DFT results

monoclinic HfO2 (P21/c), Rh on Hf's site, net spin 0 μB at charge -1 and 1 μB at charge -2; HSE06 hybrid DFT; configuration coordinate displacement ΔQ for the -1/-2 transition: 2.84 amu^½ Å; largest single-atom relaxation between charge states -1 and -2: 0.35 Å
beta-Si3N4 (P63/m), vacancy of N next to a vacancy of Si, on the N site with 3 Si neighbours at a mean 1.73 Å, net spin 1 μB at charge -2 and 0 μB at charge -3; HISS (remark: one charge is never the lowest (negative U)); configuration coordinate displacement ΔQ for the -2/-3 transition: 1.31 amu^½ Å; largest single-atom relaxation between charge states -2 and -3: 0.14 Å